Computed values

When an O atom (in C4H10AlO; bonded to C and Al, and to Zn of the surface) of the adsorbed product of the step O-H* + AlMe2(OiPr) → O-AlMe(OiPr)* + CH4 on hydroxyl-terminated wurtzite ZnO(0001) with bridging OH at a surface density of 5.6 nm⁻² (coverage 0.92 per nm²) is calculated with r²SCAN ΔSCF on r²SCAN+rVV10 geometries (remark: its lab check passed, but had no case like this; the slab has an unscreened polarization field; the product may have lower forms), the final-state component of the O 1s CLS (referenced to the substrate line) is 0.97 eV.